First-principles data

HfIrAl2 (Cmcm) by PET-OMat-S (machine-learned potential) => volume 17 Å³/atom
Ag2ThBa2Se5 (C2/m) by PET-MAD-S 1.6 (machine-learned potential) => volume 29 Å³/atom